Simulation summary

Compound	Space group	Method	Remark	Result	experiment
spinel MnFe2O4	Fd-3m	r2SCAN+U+rVV10	-	largest atomic moment 3.98 μB; magnetisation 0.76 T; lead of parallel spins over the best other order -177 meV per magnetic atom	ordered moment 4.6 μB (spinel, for Mn, 4.2 K, tetrahedral A site, neutron diffraction), saturation magnetisation 0.515 T (spinel, 290 K)
CaGdAl4	F-43m	r²SCAN	-	largest atomic moment 7.35 μB; magnetisation 0.00 T; size of the spin polarisation at Fermi level 0.00 %; lead of parallel spins over the best other order -14 meV per magnetic atom	-
ThFe2SiC	Cmcm	r²SCAN	-	largest atomic moment 2.26 μB; magnetisation 0.00 T; size of the spin polarisation at Fermi level 0.00 %; lead of parallel spins over the best other order -151 meV per magnetic atom	-
GdWGe	P4/nmm	r²SCAN	-	largest atomic moment 7.22 μB; magnetisation 1.46 T; size of the spin polarisation at Fermi level 36 %; lead of parallel spins over the best other order 8 meV per magnetic atom	-
NiIr3	I4/mmm	r²SCAN	-	largest atomic moment 0.73 μB; magnetisation 0.27 T; size of the spin polarisation at Fermi level 19 %; lead of parallel spins over the best other order 16 meV per magnetic atom	-
Pb23Sn8NbTe32	Cm	r2SCAN+rVV10	the magnetic order is undecided	largest atomic moment 2.08 μB; magnetisation 0.02 T; size of the spin polarisation at Fermi level 36 %; lead of parallel spins over the best other order 2 meV per magnetic atom	-
MnZr3S8	R-3m	r2SCAN+rVV10	-	largest atomic moment 3.07 μB; magnetisation 0.00 T; lead of parallel spins over the best other order -9 meV per magnetic atom	-
Ta2Ru	I4/mmm	r²SCAN	-	largest atomic moment 0.23 μB; magnetisation 0.05 T; size of the spin polarisation at Fermi level 42 %; lead of parallel spins over the best other order 6 meV per magnetic atom	-
Sr2Cu(PO4)2	C2/m	r²SCAN	-	largest atomic moment 0.68 μB; magnetisation 0.00 T; lead of parallel spins over the best other order -16 meV per magnetic atom	-
Ca2Ni7	R-3m	r²SCAN	the magnetic order is undecided	largest atomic moment 0.61 μB; magnetisation 0.28 T; size of the spin polarisation at Fermi level 56 %; lead of parallel spins over the best other order 4 meV per magnetic atom	-
Fe4Pt	I4/m	r²SCAN	-	largest atomic moment 2.96 μB; magnetisation 2.20 T; size of the spin polarisation at Fermi level 54 %; lead of parallel spins over the best other order 128 meV per magnetic atom	-
NaCeS2	R-3m	r²SCAN	the magnetic order is undecided	largest atomic moment 0.99 μB; magnetisation 0.12 T; lead of parallel spins over the best other order 0.0 meV per magnetic atom	-
spinel MgCr2S4	-	r²SCAN	-	largest atomic moment 2.80 μB; magnetisation 0.53 T; lead of parallel spins over the best other order 9 meV per magnetic atom	-
CaCu3Mn2Ru2O12	C2/m	r²SCAN	the magnetic order is undecided	largest atomic moment 2.64 μB; magnetisation 0.18 T; size of the spin polarisation at Fermi level 98 %; lead of parallel spins over the best other order -1 meV per magnetic atom	-
Sc15VC8	P3m1	r²SCAN	-	largest atomic moment 0.72 μB; magnetisation 0.05 T; size of the spin polarisation at Fermi level 8 %; lead of parallel spins over the best other order 63 meV per magnetic atom	-
Co2MnAl	Fm-3m	r²SCAN	-	largest atomic moment 2.86 μB; magnetisation 1.06 T; size of the spin polarisation at Fermi level 37 %; lead of parallel spins over the best other order 40 meV per magnetic atom	saturation magnetisation 0.988 T (bulk)
CaFe2(PO4)2	P21/c	r2SCAN+U	-	largest atomic moment 3.43 μB; magnetisation 0.00 T; lead of parallel spins over the best other order -3 meV per magnetic atom	-
Sc5MgCo4	P4/mmm	r²SCAN	-	largest atomic moment 1.28 μB; magnetisation 0.10 T; size of the spin polarisation at Fermi level 38 %; lead of parallel spins over the best other order 6 meV per magnetic atom	-
Mg4CdAl3Cr4S16	P2/m	HSE06	the magnetic order is undecided	largest atomic moment 2.84 μB; magnetisation 0.00 T; lead of parallel spins over the best other order -2 meV per magnetic atom	-
V3Mn3Si2	R32	r²SCAN	-	largest atomic moment 1.89 μB; magnetisation 0.32 T; size of the spin polarisation at Fermi level 27 %	-
SrIrTeO6	P312	r²SCAN	the magnetic order is undecided	largest atomic moment 0.46 μB; magnetisation 0.00 T; lead of parallel spins over the best other order 0.0 meV per magnetic atom	-
Hf24FeGe15	Imm2	r²SCAN	-	largest atomic moment 2.46 μB; magnetisation 0.00 T; size of the spin polarisation at Fermi level 0.00 %; lead of parallel spins over the best other order -12 meV per magnetic atom	-
Fe4Ga	I4/m	r²SCAN	-	largest atomic moment 2.73 μB; magnetisation 1.99 T; size of the spin polarisation at Fermi level 48 %; lead of parallel spins over the best other order 176 meV per magnetic atom	-
Ba15FeP48	P1	r2SCANh	the magnetic order is undecided	largest atomic moment 3.43 μB; magnetisation 0.03 T	-